Computed values

Cu1 F6 K1 Sr1 [P312, #149] by r2SCAN meta-GGA => calculated direct gap Eg^dir 2.31 eV
Ca1 Cl6 Rb1 U1 [P-31c, #163] by HSE06 hybrid DFT => calculated direct gap Eg^dir 3.37 eV
Na5TiCl8 [Cmmm] by HSE06 hybrid DFT => calculated direct gap Eg^dir 2.85 eV
Cs1 F5 Pd2 [Imma, #74] by HSE06 hybrid DFT => calculated direct gap Eg^dir 2.66 eV
C12H8CoN4 [C2/c] by HSE06 hybrid DFT => calculated direct gap Eg^dir 3.74 eV
B1 Cr1 Mg2 O5 [Pbam, #55] by r2SCAN+U => calculated direct gap Eg^dir 3.54 eV
Li3GdI2Br4 [C2] by HSE06 hybrid DFT => calculated direct gap Eg^dir 4.17 eV, calculated band gap with SOC 3.73 eV
Ba1 O14 P4 Ti2 [C2/c, #15] by HSE06 hybrid DFT => calculated direct gap Eg^dir 2.98 eV
In2 Mn1 O8 Os1 [Cmmm, #65] by HSE06 hybrid DFT => calculated direct gap Eg^dir 1.17 eV
B2 Ba1 H2 O5 [P2/c, #13] by HSE06 hybrid DFT => calculated direct gap Eg^dir 6.71 eV, calculated band gap with SOC 6.71 eV
Fr1 Gd1 Hg1 Se3 [Cmcm, #63] by r2SCAN+rVV10 => calculated direct gap Eg^dir 1.78 eV, calculated band gap with SOC 1.67 eV
P2 Pd1 Rb4 S8 [P-1, #2] by HSE06 hybrid DFT => calculated direct gap Eg^dir 2.96 eV, calculated band gap with SOC 2.85 eV
Cl8 Li2 Mn1 U1 [P2/m, #10] by HSE06 hybrid DFT => calculated direct gap Eg^dir 3.11 eV
Sm(NO3)3·6H2O [P-1] by HSE06 hybrid DFT (remark: 4f levels left out) => calculated direct gap Eg^dir 5.39 eV
Co1 O6 Si2 Zn1 [Pbca, #61] by HSE06 hybrid DFT => calculated direct gap Eg^dir 4.98 eV
K2Cu3Ge5O14 [P-1] by HSE06 hybrid DFT => calculated direct gap Eg^dir 3.75 eV
Ac2 Br2 Si1 [P-3m1, #164] by HSE06 hybrid DFT => calculated direct gap Eg^dir 0.88 eV, calculated band gap with SOC 0.80 eV, calculated direct band gap with SOC 0.80 eV
CaNiO(AsO4) [P212121] by r2SCAN+U => calculated direct gap Eg^dir 0.77 eV
Br6 Cs4 In1 [P4/mnc, #128] by r2SCAN+rVV10 => calculated direct gap Eg^dir 0.53 eV
LiNbO3-type MgTiO3 by HSE06 hybrid DFT => calculated direct gap Eg^dir 5.32 eV, calculated band gap with SOC 5.10 eV [measured: MgTiO3 (geikielite, R-3): band gap = 3.7 eV]
orthorhombic Sb2Se3 [Pnma] by HSE06 hybrid DFT => calculated direct gap Eg^dir 1.44 eV, calculated band gap with SOC 1.31 eV, calculated direct band gap with SOC 1.33 eV [measured: smallest direct gap = 1.17 eV (orthorhombic, 298 K), band gap = 1.2 eV (orthorhombic, 0 K, approximate)]
As4 S7 Sn1 [P21/m, #11] by HSE06 hybrid DFT => calculated direct gap Eg^dir 0.76 eV, calculated band gap with SOC 0.49 eV, calculated direct band gap with SOC 0.75 eV
Ni5 Sb5 Ta3 [C2, #5] by r2SCAN meta-GGA => calculated direct gap Eg^dir 0.79 eV, calculated band gap with SOC 0.57 eV
Hf3 N4 [C2/m, #12] by GW (G0W0 from r2SCAN) => calculated direct gap Eg^dir 1.96 eV, QP renormalization factor Z_VBM 0.77, CBM quasiparticle weight Z 0.80, calculated band gap with SOC 1.93 eV, calculated direct band gap with SOC 1.97 eV [measured: Hf3 N4 (cubic Th3P4 type, I-43d): band gap = 1.8 eV (nearly direct; spectroscopy combined with theory, soft X-ray spectroscopy)]
Ca4Al6WO16 [I-43m] by HSE06 hybrid DFT => calculated direct gap Eg^dir 5.54 eV, calculated band gap with SOC 5.54 eV, calculated direct band gap with SOC 5.54 eV
H1 In1 Sn1 Sr1 [P3m1, #156] by HSE06 hybrid DFT => calculated direct gap Eg^dir 1.21 eV, calculated band gap with SOC 0.57 eV, calculated direct band gap with SOC 1.00 eV
Na1 O3 Rb1 Zr1 [C2/c, #15] by r2SCAN meta-GGA => calculated direct gap Eg^dir 4.53 eV
Cs3 F8 Sb1 [P63mc, #186] by r2SCAN meta-GGA => calculated direct gap Eg^dir 3.73 eV, calculated band gap with SOC 3.72 eV
LaCuNb2O7Cl [Pbam] by HSE06 hybrid DFT => calculated direct gap Eg^dir 2.86 eV
Na2 Np2 S6 U1 [C2/m, #12] by HSE06 hybrid DFT => calculated direct gap Eg^dir 1.69 eV
Hg1 I4 K2 Pb1 [C2/m, #12] by HSE06 hybrid DFT => calculated direct gap Eg^dir 3.11 eV, calculated band gap with SOC 2.45 eV, calculated direct band gap with SOC 2.45 eV
Fe3(P2O7)2 [P21/c] by HSE06 hybrid DFT => calculated direct gap Eg^dir 1.51 eV